DFT results

At the r²SCAN+rVV10 level, Hf2S5 (space group Pbcn) shows a total magnetic moment per atom of 0.00 μB per atom.

At the r²SCAN+rVV10 level, indium oxyfluoride (space group Pmmn) shows a total magnetic moment per atom of 0.00 μB per atom.

According to r²SCAN+U, CuMgFeTiO5 (space group P21) has a total magnetic moment per atom of 0.00 μB per atom.

At the r2SCAN meta-GGA level, Ti2Nb7S14 (space group Cmcm) (remark: the magnetic order is undecided) shows a total magnetic moment per atom of 0.07 μB per atom.

At the r²SCAN+rVV10 level, Al3NTe3 (space group P-1) shows a total magnetic moment per atom of 0.00 μB per atom.

At the r2SCAN meta-GGA level, Pd5Si2F2 (space group P21) shows a total magnetic moment per atom of 0.00 μB per atom.

At the r²SCAN+rVV10 level, CoMnO3(OH) (space group Pm) shows a total magnetic moment per atom of 0.00 μB per atom.

At the r2SCAN meta-GGA level, Sc2Ti3N6 (space group C2/m) shows a total magnetic moment per atom of 0.00 μB per atom.